Simulation summary

According to r2SCAN+rVV10, the reaction MoO2Cl2 → MoO2Cl* + Cl* at a full inhibitor layer of 1,2,4-triazole (bound by triazole → C2H2N3* + ½ H2; 5.6 per nm²) on pristine (100) surface of TiN (surface cell area 1.78 nm²) has a Bader charge of the reacting Ti atom at the transition state of 1.96 e, a Bader charge of the reacting Mo atom at the transition state of 2.53 e and a Bader charge of the reacting Cl atom at the transition state of -0.71 e.